Simulation summary

With PBEsol with a finer k-mesh on r2SCAN+rVV10 geometries, we obtain for an orthorhombic (Pca2_1) Hf0.5Zr0.5O2(001) ferroelectric capacitor with W(110) electrodes at zero bias (8 cation planes thick, ordered alloy, bcc W strained to fit the film, abrupt single-domain model, polarization counted from cubic fluorite, with Mo in place of all the outermost cations and 1 O added for each outermost cation at its top interface) (remark: not checked against measurements; an energy is sensitive to spin) an up-polarity energy with respect to down polarity of -1.07 J/m2.
Calculations on a shorted capacitor of tetragonal (P4mm) PbZr0.5Ti0.5O3 (001) between Ni-ended NiAl(001) electrodes (16 cation planes thick, ending in (Zr,Ti)O2 below and PbO above, ordered alloy, CsCl-type NiAl strained to fit the film, abrupt single-domain model) with r2SCAN+rVV10 (remark: not checked against measurements) yield an up-polarity energy with respect to down polarity of -0.70 J/m2.
With LDA on r2SCAN+rVV10 geometries, we obtain for a shorted metal-ferroelectric-metal structure of Pca2_1 Hf0.5Zr0.5O2(001) with O-terminated IrO2(100) as top and bottom electrodes (8 cation planes thick, ordered alloy, rutile IrO2 strained to fit the film, abrupt single-domain model, polarization counted from cubic fluorite, with 1/2 O added and 1/2 H added for each outermost cation at its top interface) (remark: not checked against measurements) an up-polarity energy with respect to down polarity of -0.92 J/m2.
Calculations on an orthorhombic (Pca2_1) HfO2(111) ferroelectric capacitor with Ru(0001) electrodes at zero bias (6 cation planes thick, hcp Ru strained to fit the film, abrupt single-domain model, polarization counted from cubic fluorite, with 1/2 O removed for each outermost cation at its top interface) with PBEsol with a finer k-mesh on r2SCAN+rVV10 geometries (remark: not checked against measurements) yield an up-polarity energy with respect to down polarity of -0.10 J/m2.